Simulation summary

PBEsol gives orthorhombic Nb₆MoW₃ (Amm2) a min. optical phonon freq. at Γ (imag. as negative) of 90.00 cm⁻¹.